According to DFT-PBEsol, Zr2AlIn (I4/mmm) (at the lattice parameters of Zr2ZnIn) has a ρ0λ within the basal plane of 9.503 10⁻¹⁶ Ω m² and a c-axis resistivity scaling figure of merit (ρ0λ) of 22.13 10⁻¹⁶ Ω m².